DFT results

MgPb3S4 in C2/m, Ga on the Mg site (Ga_Mg), 1 in every 6 substituted by DFT (PBEsol) → substitution energy 2.39 eV
Y2NBi(100) in P4/nmm, 4.5 Å slab by DFT (PBEsol) → E_vac − E_VBM 3.65 eV